When an ordered monolayer of the sulfonic acid C10H5F17O3S (R-SO3H → RSO3* + H*, R = 1H,1H,2H,2H-perfluorodecyl, H* on a surface anion) on clean hexagonal La2O3(0001) (areal density 2.49 nm⁻², 1-molecule supercell) is calculated with BEEF-vdW on rev-vdW-DF2 geometries (remark: this kind of calculation missed its lab check; such changes were mostly too negative; includes a rearrangement of the surface), the work function shift ΔΦ on coating (vacuum-level step, excluding band bending) is -0.24 eV.
When an F atom (bonded to Mo, and to Hf of the surface; one of 2 alike) of intact adsorbed MoF6 on aminated monoclinic HfO2(001), with 3.8 bridging NH2 and 3.8 bridging OH per nm² (coverage 0.95 per nm²) is calculated with HSE06 ΔSCF on r2SCAN+rVV10 geometries (remark: its lab check passed, but had no case like this; the surface is metastable, as it has a lower form; at best metastable, as a reacted form is lower), the F 1s core ionization energy (relative to the vacuum level of the surface with no adsorbate, calibrated using one experimental peak) is 689.31 eV.
We ran r2SCAN+rVV10 on an isolated Cu adatom at the B-type step (triangular microfacet) on Zr(0001) (remark: this method missed its lab check on barriers; the slab's magnetism may be an artefact) and found that its upper-terrace surface diffusion activation energy, hop mechanism is 0.087 eV, its diffusion barrier for hopping along the lower step edge is 0.298 eV, its downhill hopping barrier across the step, from the upper edge is 0.818 eV, its Ehrlich–Schwöbel barrier via hopping (saddle-point energy at the step minus that on the terrace) is 0.703 eV, its push-out barrier for step descent, from the upper edge is 0.303 eV and its Schwoebel barrier for exchange at the step edge (descent saddle less terrace saddle) is 0.188 eV.
We ran r²SCAN on WSi2 (I4/mmm) (C11b structure, in tension along [111], other stresses relaxed) (remark: past the first instability in r2SCAN) and found that its volumetric strain at a tensile strain of 19.7% is 13.7 % and its volumetric strain at a tensile strain of 20% is 13.8 %.
We ran harmonic transition-state theory on r2SCAN+rVV10//rev-vdW-DF2 on the decomposition of SiH3CH3* to SiH2CH3* + H* over silicon-terminated NbSi2(10-12) with preadsorbed iodine (5.2 atoms/nm²) (1.53 nm² surface supercell) (remark: the same calculation in rev-vdW-DF2 missed its lab check on clean surfaces' barriers; the surface itself rearranges; an adsorbed state may be short-lived; the layer rearranges into a higher form than its reference, and a lower one may exist) and found that its decadic logarithm of the forward rate coefficient in s⁻¹ at 200 °C is 11.4, its decadic logarithm of the forward rate coefficient in s⁻¹ at 300 °C is 11.3 and its decadic logarithm of the forward rate coefficient in s⁻¹ at 400 °C is 11.2.
We ran ωB97X-D3(BJ) on the gas-phase reaction TiCl4 + CH3CH2OH → Ti(CH3CH2O)Cl3 + HCl and found that its length of the newly formed Ti–O bond in the first product is 1.71 Å, its MBO(Ti–O) for the new bond in the first product is 1.18, its Ti Hirshfeld charge (first product) is 0.48 e, its H–Cl internuclear separation for the new bond in the second-listed product is 1.28 Å and its MBO(H–Cl) for the new bond in the second product is 0.99.
We ran DD-PBE0 on HSE06 geometries on S on O's site next to interstitial O in α-quartz SiO2 (P3221) (charge -1, spin 1/2, about C1 symmetry, nucleus: O with 2 Si at 1.59 to 1.77 Å, part of the defect, 2.4 Å from the atom with the most spin) (remark: this charge is never the stable one) and found that its ¹⁷O Fermi contact term is -47.9 MHz, its ¹⁷O anisotropic HFCC A_aniso (A∥ = A_iso + 2A_aniso) is -30.4 MHz and its site spin magnetisation (Voronoi-cell integration) is 0.170 electrons.
We ran DD-r2SCAN on Fe on Ga's site next to In on Ga's site in wurtzite GaN (P63mc) (net spin 5 μB at charge 0 and 4 μB at charge -1, in a metastable form at charge -1) (remark: such values missed their lab check) and found that its full width at half maximum of the emission band at 0 K for hole capture at charge -1 is 0.46 eV.
When an Bi atom inserted into amorphous Ir45Ta55 (largest interstitial voids as initial sites, relaxed, arithmetic mean over sites) is calculated with r²SCAN (remark: a learned potential made the glass), the Bader partial charge of bismuth at rest, not at the saddle point is -0.15 e, the QTAIM atomic volume of Bi at the equilibrium position is 20.7 Å3, the magnetic moment of Bi at rest (not at a saddle point) is 0 Bohr magnetons and the distance from Bi to its nearest neighbor at rest is 2.67 Å.
When a perovskite superlattice with BaTiO3 and BaZrO3 layered parallel to the (001) plane (2 and 2 cation planes in turn, stress-free, space group Pnc2, pseudocubic axes a ≤ b) is calculated with LDA (remark: not checked against measurements; the cell is polar, so this may be a frozen ferroelectric's response), the formal-charge ionic polarization is 16.2 μC/cm2.
We ran LAK on r2SCAN geometries on an H atom (neighbours Ga at 1.52 Å (which has 4 O); nearest O at 2.39 and 2.53 Å) at an O vacancy with one H 2.5 Å away (charge -1; as H on metal; the missing O was bonded to 3 Ga; the metals nearest to the vacant site are Ga at 1.1 Å, Ga at 1.6 Å, Ga at 2.5 Å, Ga at 3.1 Å and Ga at 3.4 Å) in a-Ga2O3 (remark: such values missed their lab check, which had only other elements; a learned potential made the glass; metals trap two of the electrons) and found that its ²H QCC (C_Q) is 0.086 MHz and its electric-field-gradient (EFG) asymmetry η is 0.04.
When Ru(acac)2(CO)2 adsorbed on Al-terminated RuAl(100) (acac: acetylacetonate) is calculated with detailed balance with unit sticking on RPBE//rev-vdW-DF2 (remark: the same calculation in rev-vdW-DF2 missed its lab check on binding energies), the log10 of the rate constant for desorption in s⁻¹ at 200 °C is -3.0, the log10 of the rate constant for desorption in s⁻¹ at 300 °C is 1.1 and the log10 of the rate constant for desorption in s⁻¹ at 400 °C is 4.0.
When SiH3SiH2SiH2 on Si-terminated Mo3Si(110) with 8.9 preadsorbed Si atoms per nm² (1.35 nm² surface supercell) is calculated with r2SCAN+rVV10//rev-vdW-DF2 (remark: the same calculation in rev-vdW-DF2 missed its lab check on clean surfaces; an adsorbate has partly split), the ΔΔE_ads vs. clean surface (positive = weaker binding) is 1.17 eV.
When N_O with added H near the a-SiO2/a-InGaZnO4 interface (at a depth of 6.3 Å in amorphous InGaZnO4 from interface 2) is calculated with HSE (remark: one site in one model; one charge is only metastable; the glass itself may hold the carrier; includes a wider rearrangement of the stack; an unsure charge correction; this method missed its lab check), the (+2/+1) charge transition level above the a-InGaZnO4 VBM is 2.83 eV.
We ran PBEsol ΔSCF on r2SCAN geometries on an O-on-As substitution next to an Al vacancy (O_As–V_Al) in AlAs (aluminum arsenide) (charge -2, atom: Al with 1 O at 1.91 Å and 3 As at 2.48 to 2.52 Å, 1.9 Å from the defect) (remark: such values missed their lab check, which had only other elements; one k-point can split like atoms by about 0.3 eV) and found that its Al 2p XPS chemical shift relative to the defect-free host is 0.41 eV.
When a Ge-on-Al substitution next to a Zn-on-Al substitution (Ge_Al–Zn_Al) in corundum (alumina) (charge 0, atom: Ge with 6 O at 1.89 to 1.91 Å, part of the defect) is calculated with r2SCAN ΔSCF (remark: such values missed their lab check), the ΔEB(Ge 2p) relative to Ge_Al (q = +1) is -0.68 eV, the Ge 2p BE shift due to initial-state effects, relative to the Ge-on-Al defect at q = +1 is -0.70 eV and the final-state contribution to the Ge 2p core-level shift relative to Ge on the Al site in charge state +1 is 0.02 eV.